First-principles data

Crystal; Case; Functional; Remark; Result
hydroxyl-terminated wurtzite ZnO(0001) with bridging OH at a surface density of 5.6 nm⁻²; "Cl atom (bonded to Zn of the surface; accepting an H bond from O) of reacted SiHCl3 (split into Cl2HSi (on O) and Cl (on Zn)), adsorption density 0.92 nm⁻²"; r2SCAN ΔSCF on r2SCAN+rVV10 geometries; "its lab check passed, but had no case like this; the slab has an unscreened polarization field; the slab's own field lowers the top's lines by roughly 0.2 eV against the substrate's; other products may be lower"; Cl 2p3/2 BE (vs. E_vac of the adsorbate-free surface, one-point calibration to experiment) 201.28 eV
non-crystalline In-Ga oxide of metal composition In:Ga = 1:5; O atom (bonded to 2 In and 1 Ga at 1.81 to 2.15 Å), no defects, quench #5; LAK on r2SCAN geometries; "such values missed their lab check; a learned potential made the glass; the sign means little, as η is near 1"; C_Q(¹⁷O) -3.63 MHz